Simulation summary

At the transition-state theory on optB88-vdW//r2SCAN+rVV10 level, the reaction C2H3O2* + NH3 → AcOH + NH2* at a full inhibitor layer of acetic acid (bound by AcOH + OH* → C2H3O2* + H2O; 0.7 per nm²) on methylated amorphous SiO2 (a model of SiOCH), with 2.8 Si-CH3 and 1.4 OH per nm² (1.45 nm² cell, gas at 10 Pa) (remark: r2SCAN+rVV10 missed its lab check on layers' densities and losses; one patch of a glass that a learned potential made; the slab may have a lower form) shows an Arrhenius activation energy of the surface reaction starting from the adsorbed state at 250 °C of 0.53 eV, a log10 k_fwd (k_fwd in s⁻¹, adsorbed reactant) at 250 °C of 7.3, a log10 of the rate constant of the reverse reaction in s⁻¹ at 250 °C of 8.6, a log10(k_des/s⁻¹) of the gaseous product at 250 °C of 12.7 and a log10 of the reactive sticking coefficient at 250 °C of -7.1.
At the transition-state theory on HSE06-D3(BJ)//r2SCAN+rVV10 level, the reaction Ru(tmm)(CO)3 → Ru(tmm)(CO)2* + CO (Ru(tmm)(CO)3 = tricarbonyl(trimethylenemethane)ruthenium) at a full inhibitor layer of (dimethylamino)trimethylsilane (bound by SiMe3(NMe2) + H* → SiC3H9* + C2H7N; 2.0 per nm²) on β-Si3N4(0001) surface terminated with 6.0 OH nm⁻² and 6.0 NH nm⁻² (1.50 nm² supercell, gas pressure 10 Pa) (remark: not checked against measurements; a higher saddle may lie on the way; an unconfirmed saddle; the slab has a lower form; with estimated vibrations) shows an Arrhenius activation energy of the surface reaction starting from the adsorbed state at 250 °C of 2.97 eV, a log10 k_fwd (k_fwd in s⁻¹, adsorbed reactant) at 250 °C of -15.0, a log10 of the rate constant of the reverse reaction in s⁻¹ at 250 °C of 8.2 and a log10 of the reactive sticking coefficient at 250 °C of -29.2.